Simulation summary

Calculations on Ir8Ni (space group I4/mmm) with OFR2 yield a reflectance R at λ = 589 nm of 76.63 %, a refractive index at 589 nm of 2.861, an optical extinction coefficient at a wavelength of 589 nm of 5.836, a refractive index at 193 nm of 0.914 and an optical extinction coefficient at a wavelength of 193 nm of 1.929.
With GAM, we obtain for titanium monoselenide (space group Pnma, No. 62) (-1.2% isotropic strain within the (001) plane) a reflectance R at λ = 589 nm of 46.91 %, a refractive index at 589 nm of 2.914, an optical extinction coefficient at a wavelength of 589 nm of 2.576, a refractive index at 193 nm of 1.471 and an optical extinction coefficient at a wavelength of 193 nm of 2.344.
With DFT (PBEsol), we obtain for D019 Ti3In a reflectance R at λ = 589 nm of 51.20 %, a refractive index at 589 nm of 3.172, an optical extinction coefficient at a wavelength of 589 nm of 2.932, a refractive index at 193 nm of 1.795 and an optical extinction coefficient at a wavelength of 193 nm of 2.294.
Calculations on Ba2CuO3 (space group Immm) (+3.6% biaxial strain in the (001) plane) with DFT-LDA yield a reflectance R at λ = 589 nm of 14.14 %, a refractive index at 589 nm of 2.118, an optical extinction coefficient at a wavelength of 589 nm of 0.382, a refractive index at 193 nm of 2.161 and an optical extinction coefficient at a wavelength of 193 nm of 0.824.
Experimentally, As (grey amorphous) has a refractive index of 3.35 (at 800 nm). With mTASK, we obtain for simple cubic arsenic (remark: doubtful: the k-mesh, or the interpolation on it, may be too coarse) a reflectance R at λ = 589 nm of 91.09 %, a refractive index at 589 nm of 1.294, an optical extinction coefficient at a wavelength of 589 nm of 7.271, a refractive index at 193 nm of 0.148 and an optical extinction coefficient at a wavelength of 193 nm of 1.786.
Experiment gives unstrained Cr (Im-3m) a refractive index of 3.2112 (at 589.29 nm). Calculations on α-chromium (under biaxial strain of +1% in the (001) plane, other dimensions fixed) with OFR2 yield a reflectance R at λ = 589 nm of 64.33 %, a refractive index at 589 nm of 4.791, an optical extinction coefficient at a wavelength of 589 nm of 4.494, a refractive index at 193 nm of 0.734 and an optical extinction coefficient at a wavelength of 193 nm of 1.903.
Calculations on Pb4SSe2Te (space group F222, No. 22) with DFT (PBEsol) yield a reflectance R at λ = 589 nm of 62.21 %, a refractive index at 589 nm of 5.994, a refractive index at 193 nm of 1.357 and an optical extinction coefficient at a wavelength of 193 nm of 1.428.
As measured, ZnS (cubic) has a refractive index of 2.368 (wavelength not clearly stated). With B1WC, we obtain for 18R-zinc sulphide (space group R3m, No. 160) a reflectance R at λ = 589 nm of 17.62 %, a refractive index at 589 nm of 2.447, a refractive index at 193 nm of 3.207 and an optical extinction coefficient at a wavelength of 193 nm of 1.145.